First-principles data

According to HSE06, the (C$_{\mathrm{i}}$–Mg$_{\mathrm{Si}}$) defect complex in 4H-silicon carbide (4H polytype, charge +1, spin 1/2, on the quasi-cubic site of Si, about Cs symmetry, nucleus: Si with 4 C at 1.87 to 1.95 Å, 3.04 Å from the atom with the most spin, mean of 2 alike) (remark: the isotropic part lacks core polarization) has a smallest-magnitude principal value of the ²⁹Si hyperfine tensor of -9.78 MHz, a ²⁹Si principal hyperfine coupling constant (intermediate in magnitude) of -10.5 MHz and a silicon-29 hyperfine interaction along the principal axis of strongest coupling of -16.8 MHz.